According to HSE06, the CoRhF₆ (112̄0) surface (R3̄) (t_film = 9.9 Å) has a computed electronic band gap of 1.45 eV.
In experiments on undoped GeS (orthorhombic, Pnma), the band gap is 1.65 eV (direct). According to optB86b-vdW, germanium-site lead (Pb_Ge) in germanium monosulfide (P2₁/m) (Pb doping level: 12.5%) has a computed largest energy gap near the Fermi level of 0.577 eV and a computed energy separation between the highest filled and lowest empty states of 0.577 eV.
According to PBEsol, the NiCu (001) surface (C2/m) (t_film = 3.8 Å) has a surface energy σ of 2.06 J m⁻².
At the r2SCAN+SOC level, the TaSn₂ (0001) surface (P6₄22) (t_film = 12.3 Å) shows a computed electronic band gap of 0.00 eV.